{"formula": "MgTiIrGa", "sg": "F-43m", "xc": "HLE16", "birefringence (ne − no)": 0.000}